Q: What does PBE+D3(BJ) give for Zn2PCl [P3m1] (-0.75% biaxial strain in the (0001) plane)?
A: The cell parameter a is 3.921 Å, the unit-cell parameter c is 6.535 Å, the mass per unit volume is 3.764 g/cm³, the mean distance to the closest neighbouring atom is 2.328 Å, the shortest P–neighbor distance in the first coordination shell is 2.248 Å and the maximum first-shell P–neighbour separation r_max is 2.273 Å.

Task: estimate the DFT (PBEsol) result for WMoN2 [Pmc21] (-1.6% biaxial strain parallel to (010)).
Answer: cell parameter a 2.792 Å, unit-cell edge length b 5.007 Å, unit-cell parameter c 5.582 Å, mass per unit volume 13.10 g/cm³, mean distance to the closest neighbouring atom 2.134 Å and shortest W–neighbor distance in the first coordination shell 2.127 Å

Q: What does DFT (PBEsol) give for Sr2TiNbO6 [I4/m]?
A: The cell parameter a is 5.579 Å, the unit-cell parameter c is 7.942 Å, the mass per unit volume is 5.535 g/cm³, the mean distance to the closest neighbouring atom is 2.111 Å, the shortest Ti–neighbor distance in the first coordination shell is 1.971 Å and the maximum first-shell Ti–neighbour separation r_max is 1.974 Å.

Task: estimate the DFT (PBE) result for KRb3Ni2O4 [Amm2] (-2.4% biaxial strain parallel to (001)).
Answer: cell parameter a 5.792 Å, unit-cell edge length b 5.798 Å, unit-cell parameter c 13.26 Å, mass per unit volume 3.557 g/cm³, mean distance to the closest neighbouring atom 2.182 Å and shortest O–neighbor distance in the first coordination shell 1.698 Å

Q: What does DFT (PBEsol) give for RuOS [Pmn21] (-0.8% biaxial strain parallel to (001))?
A: The cell parameter a is 3.292 Å, the unit-cell edge length b is 5.152 Å, the unit-cell parameter c is 4.185 Å, the mass per unit volume is 6.977 g/cm³, the mean distance to the closest neighbouring atom is 1.861 Å and the shortest Ru–neighbor distance in the first coordination shell is 2.123 Å.

Task: estimate the PBE+D3(BJ) result for WMo3S6Se2 [P3m1] (+3% biaxial strain in the (0001) plane).
Answer: cell parameter a 3.275 Å, unit-cell parameter c 24.20 Å, mass per unit volume 6.070 g/cm³, mean distance to the closest neighbouring atom 2.445 Å, shortest S–neighbor distance in the first coordination shell 2.420 Å and maximum first-shell S–neighbour separation r_max 2.430 Å

Q: What does DFT (PBE) give for Hf2Cd [I4/mmm]?
A: The cell parameter a is 3.099 Å, the unit-cell parameter c is 13.74 Å, the mass per unit volume is 11.81 g/cm³ and the mean distance to the closest neighbouring atom is 3.077 Å.
In experiments on it, a = 3.27, c = 11.88 Å (MoSi2 type).

Task: estimate the PBE+U result for Gd2Ga3Ge4 [Cmce].
Answer: cell parameter a 6.172 Å, unit-cell edge length b 14.81 Å and unit-cell parameter c 8.083 Å

Q: What does DFT (PBEsol) give for CaMgZn4As4 [P2/m]?
A: The cell parameter a is 6.799 Å, the unit-cell edge length b is 4.085 Å, the unit-cell parameter c is 7.040 Å, the mass per unit volume is 5.313 g/cm³, the mean distance to the closest neighbouring atom is 2.564 Å and the lattice parameter β (conventional cell) is 90.38 deg.

Task: estimate the PBE+U result for LiSrEuPb3 [Fmmm].
Answer: cell parameter a 7.998 Å, unit-cell edge length b 10.49 Å and unit-cell parameter c 18.08 Å

Q: What does DFT (PBE) give for Al3GaP4 [P-43m]?
A: The cell parameter a is 5.504 Å, the mass per unit volume is 2.735 g/cm³, the mean distance to the closest neighbouring atom is 2.382 Å, the shortest P–neighbor distance in the first coordination shell is 2.381 Å and the maximum first-shell P–neighbour separation r_max is 2.390 Å.

Task: estimate the DFT (PBE) result for GaAl3Sb4 [R3m] (+1.5% biaxial strain parallel to (0001)).
Answer: cell parameter a 4.471 Å, unit-cell parameter c 42.81 Å, mass per unit volume 4.286 g/cm³, mean distance to the closest neighbouring atom 2.700 Å, shortest Ga–neighbor distance in the first coordination shell 2.696 Å and maximum first-shell Ga–neighbour separation r_max 2.724 Å